α-quartz SiO$_{2}$(0001) surface at a geminal hydroxyl coverage of 9.7 nm⁻², Cl atom (in Cl5Si2; bonded to Si; one of 5 alike) of the adsorbed product of the step O-H* + Si2Cl6 → O-Si(SiCl3)Cl2* + HCl (SiCl3 = trichlorosilyl), adsorption density 0.70 nm⁻² | r²SCAN on r²SCAN+rVV10 geometries (remark: the product may have lower forms) | Bader charge of Cl (ground state) -0.73 e | Bader charge of Cl (with the core hole, counting its charge) 0.03 e | adsorbate's gain of Bader electrons with the core hole (which overstates the charge transfer) 0.08 | range of the initial-state Cl 2p3/2 shifts over the like atoms (highest less lowest) 0.07 eV
bixbyite-phase In$_{2}$O$_{3}$(111) after hydroxylation, with 3.4 OH/nm² in bridging positions, Cl atom (in Cl5Si2; bonded to Si; accepting an H bond from O) of the adsorbed product of the step O-H* + Si2Cl6 → O-Si(SiCl3)Cl2* + HCl (SiCl3 = trichlorosilyl), adsorption density 0.56 nm⁻² | r²SCAN on r²SCAN+rVV10 geometries (remark: the product may have lower forms) | Bader charge of Cl (ground state) -0.75 e | Bader charge of Cl (with the core hole, counting its charge) -0.01 e | adsorbate's gain of Bader electrons with the core hole (which overstates the charge transfer) 0.15
clean TiN(100), Cl atom (bonded to W) of intact adsorbed WOCl4, adsorption density 0.86 nm⁻² | r²SCAN on r²SCAN+rVV10 geometries | Bader charge of Cl (ground state) -0.56 e
clean InAs(110), Cl atom (in ClMoO2; bonded to Mo) of the adsorbed product of the step MoO2Cl2 → MoO2Cl* + Cl*, adsorption density 0.64 nm⁻² | r²SCAN on r²SCAN+rVV10 geometries (remark: the product may have lower forms) | Bader charge of Cl (ground state) -0.46 e
bare Cu(111), Cl atom (bonded to 2 Al) of intact adsorbed Al2Cl6, coverage 1.14 per nm² | r²SCAN on r²SCAN+rVV10 geometries (remark: partly dissociated, with a bond stretched by over 18%; at best metastable, as a reacted form is lower) | Bader charge of Cl (ground state) -0.84 e | Bader charge of Cl (with the core hole, counting its charge) -0.11 e | adsorbate's gain of Bader electrons with the core hole (which overstates the charge transfer) 0.65
bixbyite-phase Y$_{2}$O$_{3}$(111) after hydroxylation, with 3.1 OH/nm² in bridging positions, Cl atom (in Cl3Hf; bonded to Hf, and to Y of the surface; one of 2 alike) of reacted HfCl4 (split into Cl3Hf (on O and Y) and Cl (on Y)), adsorption density 0.52 nm⁻² | r²SCAN on r²SCAN+rVV10 geometries (remark: other products may be lower) | Bader charge of Cl (ground state) -0.75 e | Bader charge of Cl (with the core hole, counting its charge) 0.02 e | adsorbate's gain of Bader electrons with the core hole (which overstates the charge transfer) 0.22 | range of the initial-state Cl 2p3/2 shifts over the like atoms (highest less lowest) 0.15 eV
hydroxylated monoclinic HfO2(001), with 7.6 bridging OH per nm², Cl atom (in Cl2Hf; bonded to Hf) of the adsorbed product of the step O-H* + O-HfCl3* → (O)2HfCl2* + HCl (earlier: HfCl4 binds at O-H and loses Cl as HCl), coverage 0.95 per nm² | r²SCAN on r²SCAN+rVV10 geometries (remark: the product may have lower forms) | Bader charge of Cl (ground state) -0.66 e | Bader charge of Cl (with the core hole, counting its charge) 0.10 e | adsorbate's gain of Bader electrons with the core hole (which overstates the charge transfer) 0.26
hydroxylated monoclinic ZrO$_{2}$($\bar{1}$11) surface (4.5 bridging OH/nm²), Cl atom (in Cl4Ta; bonded to Ta, and to Zr of the surface; accepting an H bond from O; Cl-Ta 2.63 Å, Cl-surface Zr 2.75 Å) of the adsorbed product of the step O-H* + TaCl5 → O-TaCl4* + HCl, adsorption density 0.75 nm⁻² | r²SCAN on r²SCAN+rVV10 geometries (remark: the product may have lower forms) | Bader charge of Cl (ground state) -0.70 e | Bader charge of Cl (with the core hole, counting its charge) 0.02 e | adsorbate's gain of Bader electrons with the core hole (which overstates the charge transfer) 0.24
hafnium monocarbide (HfC) in Fm$\bar{3}$m, Cl bound to the Hf vacancy, Cl surrounded by 5 Hf and 5 C, with matrix C pushed off the regular sites | r²SCAN | Bader charge of Cl -0.84 e | Bader volume of Cl 17.7 Å³
Ir(111)-(2×2)-O (θ = 1/4, fcc sites), Cl atom (in Cl4Mo; bonded to Mo, and to Ir of the surface; Cl-Mo 2.50 Å, Cl-surface Ir 2.40 Å; one of 2 alike) of reacted MoCl5 (split into Cl4Mo (on Ir and O) and Cl (on Ir)), adsorption density 0.98 nm⁻² | r²SCAN on r²SCAN+rVV10 geometries (remark: other products may be lower) | Bader charge of Cl (ground state) -0.41 e | Bader charge of Cl (with the core hole, counting its charge) 0.03 e | adsorbate's gain of Bader electrons with the core hole (which overstates the charge transfer) 0.72 | range of the initial-state Cl 2p3/2 shifts over the like atoms (highest less lowest) 0.41 eV